Simulation summary

crystal & symmetry & functional & result \\
\hline
CsAlTi2O6 & C2/c & r²SCAN+rVV10 & ΔEf -3.20 eV atom⁻¹ \\
Ag1 Cl3 Mn1 & No. 36 & HSE & computed electronic band gap 3.69 eV \\
Lu1 Pt1 & No. 62 & r²SCAN & atomic volume 20.7 Å³ per atom \\
CaPbO3 & Pnma & r²SCAN & calculated density 7.17 g/cm3; energy above the convex hull of competing phases 17 meV atom⁻¹; cohesion energy 4.63 eV atom⁻¹ \\